{"compound": "PdCo3SiGe3", "space_group": "Cm", "method": "hybrid DFT (HSE06)", "density of states within about 0.2 eV of the Fermi energy [states/eV per atom]": 0.254}
{"compound": "delafossite PdCoO2", "system": "shear strain of +2.4% between the [1-100] and [0001] directions", "method": "DFT (r2SCAN)", "density of states within about 0.2 eV of the Fermi energy [states/eV per atom]": 0.133, "strain energy [meV per atom]": 1.131, "tangential stress [GPa]": 1.467}
{"compound": "Nb7 Pt1", "space_group": "I4/mmm", "method": "SOGGA11", "density of states within about 0.2 eV of the Fermi energy [states/eV per atom]": 0.826}
{"compound": "uranium arsenide", "space_group": "Pm-3m", "method": "r2SCAN-L", "density of states within about 0.2 eV of the Fermi energy [states/eV per atom]": 0.652, "mean Fermi velocity ⟨v_F⟩ [10⁵ m/s]": 1.624, "spin polarization around the Fermi energy [%]": 90.10, "largest local magnetic moment (spin contribution) [μB]": 2.826, "measured": "UAs (Fm-3m): ordered moment = 2.2 μB (for U)"}
{"compound": "MnZn2InN", "space_group": "P4/mmm", "method": "hybrid DFT (HSE06)", "density of states within about 0.2 eV of the Fermi energy [states/eV per atom]": 0.274, "spin polarization around the Fermi energy [%]": 8.37, "largest local magnetic moment (spin contribution) [μB]": 3.996}
{"compound": "Au1 Sb1 Se1", "space_group": "C2/m", "system": "keeping the AuSbTe lattice", "method": "DFT-PBEsol", "density of states within about 0.2 eV of the Fermi energy [states/eV per atom]": 0.273}
{"compound": "Cr8Co", "space_group": "I4/mmm", "system": "-1.2% uniaxial strain along [100]", "method": "DFT (r2SCAN)", "density of states within about 0.2 eV of the Fermi energy [states/eV per atom]": 0.789, "spin polarization around the Fermi energy [%]": 18.39, "largest local magnetic moment (spin contribution) [μB]": 1.712}
{"compound": "Ni2 Pt1 Si4 Ti1", "space_group": "Pm", "method": "DFT-PBEsol", "density of states within about 0.2 eV of the Fermi energy [states/eV per atom]": 0.578}
{"compound": "C1 N1 Si2 Ti4", "space_group": "P-3m1", "method": "hybrid DFT (HSE06)", "density of states within about 0.2 eV of the Fermi energy [states/eV per atom]": 0.290, "shear modulus (VRH average) [GPa]": 138.0, "Hill Young's modulus E_H [GPa]": 334.5, "elastic constant C11 [GPa]": 344.0, "elastic constant C12 [GPa]": 97.25, "elastic constant C13 [GPa]": 118.9}
{"compound": "Ti4VIn3", "space_group": "I4/mmm", "system": "+3% uniaxial strain along [100]", "method": "optB86b-vdW", "density of states within about 0.2 eV of the Fermi energy [states/eV per atom]": 0.667}
{"compound": "As1 Cu1 N1 P1", "space_group": "I2_12_12_1", "method": "hybrid DFT (HSE06)", "density of states within about 0.2 eV of the Fermi energy [states/eV per atom]": 0.020}
{"compound": "Au3 B2 Y1", "space_group": "P6/mmm", "method": "DFT (LDA)", "density of states within about 0.2 eV of the Fermi energy [states/eV per atom]": 0.544}